First-principles data

[r2SCAN+rVV10 with HSE06 band edges] ordered CdSnSb₀.₅P₁.₅ [C2], Li substituting for Cd (LiCd), optimal growth conditions for forming the defect: formation energy (EF = Eg/2) = 0.81 eV
[r2SCAN+rVV10 with HSE06 band edges] orpiment (arsenic trisulfide), N substituting for S (NS), site multiplicity 4, Wyckoff letter e, coordinates 0.39 0.62 0.9: (0/−) acceptor level above the valence band = 0.80 eV, (0/−) acceptor level below the conduction band = 1.92 eV
[r2SCAN meta-GGA] Sr₄RhO₆ [R-3c], (02-21) face, terminated by O (out of Sr₂O₂) over Sr₂Rh, from the bulk band edges: conduction band minimum below the vacuum level = 2.99 eV
[r2SCAN+U] Mg₀.₂₅Ni₁.₇₅V₂O₇ [P2₁/c], random solid solution: alloy mixing energy E_mix = 0.0 meV/atom, ΔH_mix/[x(1 − x)] = 0.001 eV per shared site, ρ_calc = 4.28 g/cc, excess volume relative to Vegard's law = -0.1 %